DFT results

Crystal	Space group	Theory	Modulus of rigidity [GPa]	Elastic modulus [GPa]
orthorhombic TiGeO$_4$	Cmmm	DFT (r2SCAN)	134	338
Ag2HgSiSeS3	Cm	DFT (r2SCAN)	16	42.9